Calculated properties

Compound	Case	Method	Remark	Smallest bond length d(Pt–C) [Å]	Longest Pt–C bond length [Å]	Pt–O(surf) bond length [Å]	Height along the surface normal, measured from the adsorbate-free slab's topmost heavy atom [Å]
(2×2)-O_hcp/Ru(0001) at θ_O = 0.25	Pt atom (bonded to 5 C, and to O of the surface) of intact adsorbed Pt(MeCp)Me3, at a coverage of 0.99/nm²	r2SCAN+rVV10	partly dissociated, with a bond stretched by over 18%	2.04	2.47	2.27	1.7